{"formula": "hexagonal La (0001) deposited on tetragonal TaAs (001), fit 3", "xc": "r2SCAN+rVV10", "d_min (film–substrate) [Å]": 3.22, "contact potential difference (CPD) [eV]": -0.901}
{"formula": "cubic FeCo (110) deposited on cubic ZnSe (110)", "xc": "r2SCAN+rVV10", "d_min (film–substrate) [Å]": 2.33, "interface dipole barrier [eV]": 0.827}
{"formula": "cubic Au (111) deposited on tetragonal Cu2ZnGeSe4 (103)", "xc": "r2SCAN+rVV10", "d_min (film–substrate) [Å]": 2.50, "interface dipole barrier [eV]": 0.314}
{"formula": "orthorhombic MoP2 (010) deposited on cubic MgSe2 (100)", "xc": "r2SCAN+rVV10", "d_min (film–substrate) [Å]": 2.35, "interface dipole barrier [eV]": 0.143}
{"formula": "trigonal Ta2C (01-11) deposited on cubic IrAs3 (110)", "xc": "r2SCAN+rVV10", "d_min (film–substrate) [Å]": 2.01, "interface dipole barrier [eV]": 0.0195}
{"formula": "cubic K (110) deposited on hexagonal MgMoN2 (10-12)", "xc": "r2SCAN+rVV10", "d_min (film–substrate) [Å]": 2.57, "interface dipole barrier [eV]": -2.03}
{"formula": "hexagonal Re (0001) deposited on tetragonal HfO2 (101)", "xc": "r2SCAN+rVV10", "d_min (film–substrate) [Å]": 2.19, "interface dipole barrier [eV]": 0.864}
{"formula": "cubic Pt (100) deposited on cubic MgIn2S4 (100)", "xc": "r2SCAN+rVV10", "d_min (film–substrate) [Å]": 2.24, "interface dipole barrier [eV]": -0.207}
{"formula": "I4/mmm WSi2(001) on Pmn21 Cu2HgSiSe4(010)", "xc": "r2SCAN+rVV10", "d_min (film–substrate) [Å]": 2.30, "interface dipole barrier [eV]": 0.0657}
{"formula": "orthorhombic Cr3C2 (001) deposited on orthorhombic SiB3 (100)", "xc": "r2SCAN+rVV10", "d_min (film–substrate) [Å]": 1.64, "interface dipole barrier [eV]": -0.620}
{"formula": "cubic Al (100) deposited on monoclinic HfO2 (111)", "xc": "r2SCAN+rVV10", "d_min (film–substrate) [Å]": 1.82, "interface dipole barrier [eV]": 0.818}
{"formula": "Pm-3m LaMg(100) on P21/m HfSe3(001)", "xc": "r2SCAN+rVV10", "d_min (film–substrate) [Å]": 2.98, "interface dipole barrier [eV]": -2.19}
{"formula": "hexagonal Re (0001) deposited on cubic Lu2Ti2O7 (110)", "xc": "r2SCAN+rVV10", "d_min (film–substrate) [Å]": 1.96, "interface dipole barrier [eV]": 1.70}
{"formula": "P6422 TaSi2(0001) on Fm-3m RbH(100)", "xc": "r2SCAN+rVV10", "d_min (film–substrate) [Å]": 1.88, "interface dipole barrier [eV]": 3.72}
{"formula": "hexagonal LaSeF (10-10) deposited on cubic Si (100), fit 2", "xc": "r2SCAN+rVV10", "d_min (film–substrate) [Å]": 1.79, "interface dipole barrier [eV]": -1.14}
{"formula": "cubic TiC (100) deposited on cubic PbTiO3 (100)", "xc": "r2SCAN+rVV10", "d_min (film–substrate) [Å]": 2.01, "interface dipole barrier [eV]": 0.318}